Within r2SCAN+rVV10 shifted to the HSE06 gap, PbSeBr6 in R-3, #148 is found to have a refractive index at 589 nm (across c) of 3.45 and a refractive index at 589 nm (along c) of 3.33.
C8H6AgF6N4P in Fdd2, #43 was studied in r2SCAN with spin–orbit coupling, where its valence spin splitting equals 22 meV and its conduction spin splitting equals 0.00 meV.
Within DFT (r2SCAN), Y2Ni3Sn5 in Cmc2_1, #36 is found to have a plasma frequency of 2.19 eV, a rms Fermi velocity of 3.05 ×10⁵ m/s, a resistivity times mean free path of 36.4 ×10⁻¹⁶ Ω m², a lowest plasma frequency of 1.69 eV, a highest plasma frequency of 2.49 eV and a resistivity times mean free path along best axis of 30.5 ×10⁻¹⁶ Ω m².
Within DFT (r2SCAN), Co3Ni12Ir in P4/mmm, #123 is found to have an electrons per atom (filled shells, Co 3d) of 7.7, a band centre from the Fermi level (filled shells, Co 3d) of -3.08 eV, an electrons per atom (filled shells, Ni 3d) of 8.8, a band centre from the Fermi level (filled shells, Ni 3d) of -2.46 eV, an electrons per atom (filled shells, Ir 5d) of 8.1 and a band centre from the Fermi level (filled shells, Ir 5d) of -3.45 eV.
Within DFT (r2SCAN), SrCuTeF in P4/nmm is found to have an electrons per atom (filled shells, Cu 3d) of 9.9, a band centre from the valence band top (filled shells, Cu 3d) of -2.32 eV, an electrons per atom (filled shells, Te 5s) of 1.8, a band centre from the valence band top (filled shells, Te 5s) of -11.71 eV, an electrons per atom (filled shells, Te 5p) of 5.1 and a band centre from the valence band top (filled shells, Te 5p) of -3.23 eV.
Y3GaO6 in Cmc2_1, #36 was studied in DFT (r2SCAN), where its mean Bader basin volume (Y) equals 12.4 Å³, its mean Bader basin volume (Ga) equals 9.3 Å³ and its mean Bader basin volume (O) equals 14.3 Å³.
Within hybrid DFT (HSE06), PbMgGe2Cl8 in P-1, #2 is found to have a calculated band gap of 4.3 eV.
Within hybrid DFT (HSE06), AgCrMo2O8 in P-3m1, #164 is found to have a calculated band gap of 3.9 eV.
Ca2Pd4AuSb3 in P-4m2 was studied in DFT (r2SCAN), where its plasma frequency equals 4.38 eV, its rms Fermi velocity equals 5.69 ×10⁵ m/s, its resistivity times mean free path equals 15.3 ×10⁻¹⁶ Ω m², its lowest plasma frequency equals 3.33 eV, its highest plasma frequency equals 4.82 eV and its resistivity times mean free path along best axis equals 13.0 ×10⁻¹⁶ Ω m².
Within r2SCAN+rVV10 shifted to the HSE06 gap, Tl3Ho3US8 in R-3m, #166 is found to have a refractive index at 589 nm (across c) of 2.48 and a refractive index at 589 nm (along c) of 2.45.
Y2SnSi in Amm2, #38 was studied in DFT (r2SCAN), where its calculated band gap equals 0.0 eV.
Within r2SCAN+U, Bi2ZnCrO6 in Cm is found to have an electrons per atom (filled shells, Bi 6s) of 1.8, a band centre from the valence band top (filled shells, Bi 6s) of -8.96 eV, an electrons per atom (filled shells, Bi 6p) of 1.4, a band centre from the valence band top (filled shells, Bi 6p) of -4.08 eV, an electrons per atom (filled shells, Zn 3d) of 9.9 and a band centre from the valence band top (filled shells, Zn 3d) of -5.14 eV.